Calculated properties

crystal & symmetry & system & functional & remark & result \\
\hline
tetragonal CdO5Sn4 & No. 119 & - & mTASK & - & N(E) within ~0.2 eV of EF 0.352 states/eV per atom \\
orthorhombic AlGaInP3 & No. 20 & - & r²SCAN & - & average electron effective mass 0.36 m_0 \\
trigonal Pb6S3Se2Te & No. 156 & - & r²SCAN & - & mh* (harmonic average over directions) 0.517 m_0 \\
monoclinic MoS5SeW2 & No. 8 & - & r2SCAN+D3(BJ) & - & E_f -0.96 eV per atom \\
Ca4OS3 & Pmn21 & +2.4% shear strain between [100] and [010] & HSE06 & - & computed band gap 3.90 eV \\
orthorhombic AsB5N3P & No. 44 & - & PBEsol & - & bulk modulus K 250 GPa \\
tetragonal Pt4Ta & No. 87 & - & MS0 & doubtful: it includes the strain energy of another functional's geometry & E_f -0.59 eV per atom \\
orthorhombic CaF6HgSr & No. 44 & - & PBEsol & - & computed band gap 3.01 eV \\
chalcopyrite AgGaSe2 & I-42d & +2.4% uniaxial strain along [110] & PBEsol & - & frequency of the lowest Γ-point optical mode (negative values denote imaginary frequencies) 23.77 cm^-1 \\
orthorhombic Cd2SeTe3Zn2 & No. 25 & - & r²SCAN & - & mh* (harmonic average over directions) 0.229 m_0 \\
monoclinic Br3HgLi & No. 12 & +1% biaxial strain parallel to (001) & HSE06+D3(BJ) & - & computed band gap 3.02 eV \\
rhombohedral Al3GaP2Sb2 & No. 160 & +1.2% shear deformation between [11-20] and [1-100] & PET-MAD-S 1.6 (machine-learned potential) & - & frequency of the lowest Γ-point optical mode (negative values denote imaginary frequencies) 44.99 cm^-1 \\